Calculated properties

## Rh6GeSi (P4/mmm)
PET-OMat-S (machine-learned potential) results
formation energy: -0.29 eV/atom

## Mg₂GeO₄ (P3̄m1), +1% (0001) biaxial strain, out-of-plane dimension fixed
PBE results
mean distance to the nearest neighbour: 1.879 Å
shortest distance from Mg to its first shell of neighbours: 2.059 Å
longest distance from Mg to its first shell of neighbours: 2.258 Å